With DFT-r2SCAN, we obtain for Re impurity at the bcc-Mo Σ11(332)[1-10] STGB (one segregated atom for every 0.93 nm² of boundary) (remark: not checked against measurements) a ΔE_seg,FS from substitutional bulk Mo, minimum-energy site on either fracture surface, negative if bound of -0.10 eV.